| Formula | Case | Functional | Remark | Isotropic ³¹P hyperfine coupling constant [MHz] | b(³¹P) (A∥ = a + 2b) [MHz] |
|---|---|---|---|---|---|
| gallium(III) phosphide | Tc atom occupying a Ga lattice site, charge -1, spin 1/2, about C3v symmetry, nucleus: P with 1 Tc at 2.33 Å and 3 Ga at 2.34 Å, 2.33 Å from the atom with the most spin | DD-PBE0 on HSE06 geometries | the isotropic part lacks core polarization | 37.7 | 16.1 |